trigonal Ba3Bi2TeO9 [P-3c1, no. 165] by r2SCAN shifted to the HSE06 gap → refractive index at long wavelengths 2.19, electronic permittivity 4.82, refractive index at 589 nm 2.30, birefringence at long wavelengths 0.047, birefringence at 589 nm 0.050, Abbe number 14
Mg2TaPd3Sb3 [Cc] by r2SCAN shifted to the HSE06 gap → refractive index at long wavelengths 4.53, electronic permittivity 20.5, refractive index at 589 nm 4.35, birefringence at long wavelengths 0.059, birefringence at 589 nm 0.349, onset of direct absorption at 1 per μm 0.94 eV
rhombohedral ordered Cs0.5Li0.5BBr4 [R-3, no. 148] by r2SCAN+rVV10 shifted to the HSE06 gap → refractive index at long wavelengths 1.83, electronic permittivity 3.34, refractive index at 589 nm 1.86, birefringence at long wavelengths 0.009, birefringence at 589 nm 0.009, Abbe number 39
monoclinic RbCa2PuCl8 [P2/m, no. 10] by r2SCAN+rVV10 shifted to the HSE06 gap → refractive index at long wavelengths 1.62, electronic permittivity 2.61, refractive index at 589 nm 1.63, birefringence at long wavelengths 0.027, birefringence at 589 nm 0.028, Abbe number 56
tetragonal GdYS2F2 [P4mm, no. 99] by r2SCAN shifted to the HSE06 gap → refractive index at long wavelengths 2.33, electronic permittivity 5.43, refractive index at 589 nm 2.44, birefringence at long wavelengths 0.183, birefringence at 589 nm 0.241, onset of direct absorption at 1 per μm 2.67 eV
tetragonal CeGdCu2O2S2 [P4mm, no. 99] by r2SCAN shifted to the HSE06 gap → refractive index at long wavelengths 2.36, electronic permittivity 5.55, refractive index at 589 nm 2.44, birefringence at long wavelengths 0.094, birefringence at 589 nm 0.120, onset of direct absorption at 1 per μm 2.70 eV
Al(SO4)(OH) [C2/c] by r2SCAN shifted to the HSE06 gap → refractive index at long wavelengths 1.61, electronic permittivity 2.60, refractive index at 589 nm 1.62, birefringence at long wavelengths 0.031, birefringence at 589 nm 0.031, Abbe number 96
KSnBrF2 [P21/m] by r2SCAN+rVV10 shifted to the HSE06 gap → refractive index at long wavelengths 1.79, electronic permittivity 3.21, refractive index at 589 nm 1.84, birefringence at long wavelengths 0.132, birefringence at 589 nm 0.159, Abbe number 22
orthorhombic BaBeCl4 [Pnna, no. 52] by r2SCAN+rVV10 shifted to the HSE06 gap → refractive index at long wavelengths 1.71, electronic permittivity 2.92, refractive index at 589 nm 1.73, birefringence at long wavelengths 0.017, birefringence at 589 nm 0.018, Abbe number 52
triclinic C13H11Cl2N [P-1, no. 2] by r2SCAN+rVV10 shifted to the HSE06 gap → refractive index at long wavelengths 1.87, electronic permittivity 3.48, refractive index at 589 nm 1.94, birefringence at long wavelengths 0.510, birefringence at 589 nm 0.609, Abbe number 15
triclinic C7H5BrO3 [P-1, no. 2] by r2SCAN+rVV10 shifted to the HSE06 gap → refractive index at long wavelengths 1.81, electronic permittivity 3.28, refractive index at 589 nm 1.87, birefringence at long wavelengths 0.504, birefringence at 589 nm 0.565, Abbe number 18
monoclinic Ca3In2N4 [C2/c, no. 15] by r2SCAN shifted to the HSE06 gap → refractive index at long wavelengths 2.46, electronic permittivity 6.05, refractive index at 589 nm 2.75, birefringence at long wavelengths 0.096, birefringence at 589 nm 0.134, onset of direct absorption at 1 per μm 1.97 eV
monoclinic AgCu2HS2O10 [C2/m, no. 12] by r2SCAN shifted to the HSE06 gap → refractive index at long wavelengths 2.49, electronic permittivity 6.19, refractive index at 589 nm 2.65, birefringence at long wavelengths 0.729, birefringence at 589 nm 0.718, onset of direct absorption at 1 per μm 1.67 eV
tetragonal PrBiCu2O2Se2 [P4mm, no. 99] by r2SCAN shifted to the HSE06 gap → refractive index at long wavelengths 2.98, electronic permittivity 8.89, refractive index at 589 nm 3.27, birefringence at long wavelengths 0.124, birefringence at 589 nm 0.096, onset of direct absorption at 1 per μm 1.19 eV
Ba3SrF8 [I4/mmm] by r2SCAN shifted to the HSE06 gap → refractive index at long wavelengths 1.50, electronic permittivity 2.24, refractive index at 589 nm 1.50, birefringence at long wavelengths 0.000, birefringence at 589 nm 0.000, Abbe number 94
monoclinic CmPO4 [P21/c, no. 14] by r2SCAN shifted to the HSE06 gap → refractive index at long wavelengths 1.79, electronic permittivity 3.21, refractive index at 589 nm 1.81, birefringence at long wavelengths 0.039, birefringence at 589 nm 0.040, Abbe number 78